DFT results

[r²SCAN+rVV10] GeCl4/W(110), clean surface, coverage 0.88 per nm², reacted: split into GeCl (on W) and 3 × Cl (on W), 3 Ge-Cl bonds opened: shortest Ge(adsorbate)-W(surface) bond length = 2.48 Å, shortest Cl(adsorbate)-W(surface) bond length = 2.44 Å